Within SevenNet-l3i5 (machine-learned potential), Ba1 Hf2 O6 Sn1 in P4/mmm, #123 is found to have a shear modulus (Hill average) of 78.35 GPa, a Young's modulus (Hill average) of 202.2 GPa, an elastic constant C11 of 307.6 GPa, an elastic constant C12 of 92.63 GPa, an elastic constant C13 of 85.59 GPa and an elastic constant C33 of 302.7 GPa. Within PET-OMAD-S (machine-learned potential), ordered Cs3Cd0.5Zn0.5Br5 in I-42m, #121 is found to have a shear modulus (Hill average) of 6.16 GPa, a Young's modulus (Hill average) of 15.57 GPa, an elastic constant C11 of 15.78 GPa, an elastic constant C12 of 6.95 GPa, an elastic constant C13 of 9.18 GPa and an elastic constant C33 of 17.72 GPa. Within PET-MAD-S 1.6+D3(BJ) (machine-learned potential), LiInF4 in R-3m is found to have a shear modulus (Hill average) of 24.76 GPa, a Young's modulus (Hill average) of 66.76 GPa, an elastic constant C11 of 143.3 GPa, an elastic constant C12 of 70.36 GPa, an elastic constant C13 of 47.64 GPa and an elastic constant C33 of 80.77 GPa. Pb7 Pt4 Sb1 in R3, #146 was studied in PET-MAD-S 1.6 (machine-learned potential), where its shear modulus (Hill average) equals 12.72 GPa, its Young's modulus (Hill average) equals 36.13 GPa, its elastic constant C11 equals 90.95 GPa, its elastic constant C12 equals 68.82 GPa, its elastic constant C13 equals 64.41 GPa and its elastic constant C33 equals 107.7 GPa.